Q: What does TM give for MgHfAs2 [R-3m] (remark: doubtful: it includes the strain energy of another functional's geometry)?
A: The heat of formation is -0.80 eV per atom.